Simulation summary

Calculations on low-density amorphous InGaZnO₄ (5.24 g/cm³) with one O atom replaced by N (at an O site originally bonded to Zn at 1.99 Å, Zn at 2.00 Å, In at 2.05 Å, In at 2.16 Å, Fermi level at the conduction band minimum, against ½N2 and ½O2) with r2SCAN (remark: a learned potential made the glass; not checked against measurements, and a related check on crystals missed; a single hole may be bound too weakly; one site in one model) yield a formation energy in charge state 0 of 4.59 eV.